Compound & Space group & System & Theory & Remark & Formation enthalpy [eV atom⁻¹] \\
\hline
CaLa$_{2}$ZrO$_{6}$ & R$\bar{3}$ & - & vdW-DF-cx & - & -3.7 \\
CaHfSe3 & Amm2 & - & r²SCAN & - & -1.6 \\
BeNa$_{2}$SiTeSe$_{3}$ & P1 & - & BEEF-vdW & doubtful: it includes the strain energy of another functional's geometry & -0.7 \\
Zn$_{2}$InSb$_{2}$ & I4/mmm & - & rMS-RPBEl & doubtful: it includes the strain energy of another functional's geometry & 0.1 \\
W$_{4}$Se$_{5}$O$_{3}$ & Cm & - & GGA-PBEsol & doubtful: it includes the strain energy of another functional's geometry & -1.0 \\
NaLiTa$_{2}$S$_{4}$ & P$\bar{3}$m1 & - & HSE & - & -1.4 \\
Ta$_{2}$In$_{2}$C & R$\bar{3}$m & - & PET-OMAD-S (machine-learned potential) & - & -0.4 \\
Y3Sc3C2 & C2/m & C2/m order with 50% unlike pairs & GGA-PBEsol & - & -0.2 \\
Ag2BrI & P4/mmm & - & DFT-LDA & - & -0.4 \\
HfTaSnSe$_{6}$ & Cm & - & rev-vdW-DF2 & - & -0.8 \\
LuInCr$_{2}$O$_{8}$ & P$\bar{3}$m1 & - & MS-PBEl & - & -1.9 \\
SrLaSn$_{4}$ & P2/m & - & BEEF-vdW & doubtful: it relaxed to a cell whose proportions differ from the given one's by over 8% & -0.5 \\